With r2SCAN, we obtain for Sc$_6$ZnTe$_2$ (scandium zinc telluride) [P-62m] a bulk modulus B of 74 GPa.